{"compound": "BaRhCoAs2", "space_group": "F222", "method": "r2SCAN", "electronic density of states near the Fermi level (within about 0.4 eV) [states/eV per atom]": 0.742, "maximum phonon frequency at Γ (simulation cell) [cm^-1]": 272.1}